Calculated properties

Formula & Case & Functional & Remark & N$_{s}$↑ − N$_{s}$↓ in the atom's PAW sphere [electrons] & on-site p spin magnetisation within the PAW radius [electrons] \\
\hline
low-density a-InGaZnO$_{4}$ (ρ = 5.24 g/cm³) & O atom (neighbours Ga at 1.84 Å (which has 4 O), Zn at 1.92 Å (4 O), In at 2.33 Å (4 O); 3.23 Å from the defect) at an O vacancy (charge +1; the missing O was bonded to 1 In, 1 Ga and 2 Zn; nearest metals In at 1.9 Å, Zn at 2.3 Å, Zn at 2.4 Å, Ga at 2.7 Å and Zn at 3.6 Å) & r2SCAN & a learned potential made the glass; this form is never the stable one in HSE06 & 0.007 & 0.063 \\